Q: What does r2SCAN+rVV10 give for Si(100)-(2×1):H (one H on each dimer atom) with 1.7 H per nm² replaced by Cl (cell area 1.18 nm²) (remark: from a provisional projection)?
A: The bond-averaged Cl-Si ICOHP for added Cl atoms with Si coordination number 1 is -6.97 eV and the average Cl–Si ICOBI of added Cl atoms coordinated to 1 Si is 0.88.